Rb2KHoF6 [Fm-3m] was studied in r²SCAN, where its energy separation between the two highest valence bands equals 0.00 eV.
HgCuSBr [Pmma, #51] was studied in r2SCAN+rVV10, where its energy separation between the two highest valence bands equals 0.00 eV.
Within r²SCAN, WCe3N6 [Cmc21, #36] is found to have an energy separation between the two highest valence bands of 0.05 eV.
Within r²SCAN, Ba3ScIrO6 [R-3c] is found to have an energy separation between the two highest valence bands of 0.02 eV.